Simulation summary

| Compound | Space group | Case | Theory | Remark | Electron affinity χ [eV] |
|---|---|---|---|---|---|
| Pt4Se7Te | Cm | two-dimensional crystal, 1 layer | PBE+D3(BJ) | doubtful | 4.81 |
| Sb4Se3S3 | Pmn21 | two-dimensional crystal, 1 layer | PBE+D3 | doubtful | 4.28 |